DFT results

Compound & Symmetry & Functional & Result \\
\hline
CuTiSn & No. 186 & r²SCAN & formation energy -0.2 eV per atom \\
CaGa2As2 & R-3m & evGW@r2SCAN & calculated band gap 0.5 eV \\
Cd$_{3}$Hg$_{3}$Se$_{2}$S$_{4}$ & No. 8 & Stillinger-Weber (force field) & volume 26 Å³ per atom \\
ordered Cs$_{0.5}$K$_{0.5}$LiSnS$_{2}$ & No. 8 & PBEsol & lattice constant a 15.29 Å; lattice constant b 3.977 Å; lattice constant c 9.328 Å; density 3.410 g/cm³; mean distance to the nearest neighbour 2.615 Å; β of the conventional cell 108.7 ° \\